| Crystal | Symmetry | System | Functional | Remark | Result |
|---|---|---|---|---|---|
| Sr2Ga(100) surface | Pnma | - | r²SCAN | on the first side of (100), C next to Sr, H to Ga and Sr | energy barrier for dissociating gaseous CH4 on the surface (r²SCAN) 0.99 eV; dissociation barrier of adsorbed CH4 (r2SCAN) 1.08 eV; CH4 dissociation TS energy (r2SCAN) 0.99 eV; CH4 dissociated-state energy with the fragments next to each other (r2SCAN meta-GGA) -0.30 eV |
| Y2Th3Sn3(0001) surface | P63/mcm | - | r²SCAN | on (0001), next to Y | energy barrier for dissociating gaseous CH4 on the surface (r²SCAN) 0.48 eV; dissociation barrier of adsorbed CH4 (r2SCAN) 0.79 eV; CH4 dissociation TS energy (r2SCAN) 0.48 eV |
| barium zincate(01-12) surface | P3121 | - | r²SCAN | on (01−12), C next to Ba, H to Ba and O | energy barrier for dissociating gaseous CH4 on the surface (r²SCAN) 0.78 eV; dissociation barrier of adsorbed CH4 (r2SCAN) 0.95 eV; CH4 dissociation TS energy (r2SCAN) 0.78 eV |
| MgBeSi2N4(010) surface | Pc | - | r²SCAN | on (010), C next to Mg, H to Mg and N | energy barrier for dissociating gaseous CH4 on the surface (r²SCAN) 0.25 eV; dissociation barrier of adsorbed CH4 (r2SCAN) 0.49 eV; CH4 dissociation TS energy (r2SCAN) 0.25 eV |
| TaVNi(010) surface | Cmcm | - | r²SCAN | on (010), next to Ta and V | energy barrier for dissociating gaseous CH4 on the surface (r²SCAN) 0.32 eV; dissociation barrier of adsorbed CH4 (r2SCAN) 0.51 eV; CH4 dissociation TS energy (r2SCAN) 0.32 eV; CH4 dissociated-state energy with the fragments next to each other (r2SCAN meta-GGA) -1.26 eV |
| Sr2IrGa3(0001) surface | P-6m2 | - | r²SCAN | on the Sr side of (0001), C next to Sr, H to Ir and Sr | energy barrier for dissociating gaseous CH4 on the surface (r²SCAN) 0.87 eV; CH4 dissociation TS energy (r2SCAN) 0.87 eV; CH4 dissociated-state energy with the fragments next to each other (r2SCAN meta-GGA) -0.37 eV |
| Ir2GaAs(101) surface | Pmn21 | - | r²SCAN | on the As side of (101), next to Ir | energy barrier for dissociating gaseous CH4 on the surface (r²SCAN) 0.85 eV; CH4 dissociation TS energy (r2SCAN) 0.85 eV; CH4 dissociated-state energy with the fragments next to each other (r2SCAN meta-GGA) 0.59 eV |
| MgTiVO4 | P4122 | (001) surface | r²SCAN | on (001), next to V | energy barrier for dissociating gaseous CH4 on the surface (r²SCAN) 0.88 eV; dissociation barrier of adsorbed CH4 (r2SCAN) 1.14 eV; CH4 dissociation TS energy (r2SCAN) 0.88 eV |
| MgRhVO4(121) surface | Imma | - | r²SCAN | on (121), next to Rh | energy barrier for dissociating gaseous CH4 on the surface (r²SCAN) 0.05 eV; dissociation barrier of adsorbed CH4 (r2SCAN) 0.35 eV; CH4 dissociation TS energy (r2SCAN) 0.05 eV |
| Cs3K3Ge4O(11-20) surface | P63mc | - | r²SCAN | on (11−20), C next to Cs, H to Cs and O | energy barrier for dissociating gaseous CH4 on the surface (r²SCAN) 0.32 eV; dissociation barrier of adsorbed CH4 (r2SCAN) 0.45 eV; CH4 dissociation TS energy (r2SCAN) 0.32 eV |
| CuZn32Se32(11-20) surface | R3m | - | r²SCAN | on the first side of (11−20), C next to Zn, H to Se | energy barrier for dissociating gaseous CH4 on the surface (r²SCAN) 1.8 eV; dissociation barrier of adsorbed CH4 (r2SCAN) 1.90 eV; CH4 dissociation TS energy (r2SCAN) 1.80 eV; CH4 dissociated-state energy with the fragments next to each other (r2SCAN meta-GGA) 1.11 eV |
| LaWN2 | Pnma | (112) surface | r²SCAN | on (112), C next to La and W, H to W | energy barrier for dissociating gaseous CH4 on the surface (r²SCAN) 0.23 eV; dissociation barrier of adsorbed CH4 (r2SCAN) 0.43 eV; CH4 dissociation TS energy (r2SCAN) 0.23 eV |
| CaHf4N6(130) surface | Cmcm | - | r²SCAN | on (130), C next to Hf, H to Hf and N | energy barrier for dissociating gaseous CH4 on the surface (r²SCAN) 0.72 eV; dissociation barrier of adsorbed CH4 (r2SCAN) 0.88 eV; CH4 dissociation TS energy (r2SCAN) 0.72 eV |
| MgZn3O4(010) surface | Pmn21 | - | r²SCAN | on (010), C next to Zn, H to O | energy barrier for dissociating gaseous CH4 on the surface (r²SCAN) 0.68 eV; dissociation barrier of adsorbed CH4 (r2SCAN) 0.86 eV; CH4 dissociation TS energy (r2SCAN) 0.68 eV; CH4 dissociated-state energy with the fragments next to each other (r2SCAN meta-GGA) -0.21 eV |
| Y3Zr2Sn3 | P63/mcm | (10-10) surface | r²SCAN | on the Y side of (10−10), next to Y and Zr | energy barrier for dissociating gaseous CH4 on the surface (r²SCAN) 0.21 eV; dissociation barrier of adsorbed CH4 (r2SCAN) 0.44 eV; CH4 dissociation TS energy (r2SCAN) 0.21 eV; CH4 dissociated-state energy with the fragments next to each other (r2SCAN meta-GGA) -0.96 eV |
| LiY2Ru(101) surface | P4/mbm | - | r²SCAN | on (101), next to Y | energy barrier for dissociating gaseous CH4 on the surface (r²SCAN) 0.86 eV; dissociation barrier of adsorbed CH4 (r2SCAN) 0.93 eV; CH4 dissociation TS energy (r2SCAN) 0.86 eV |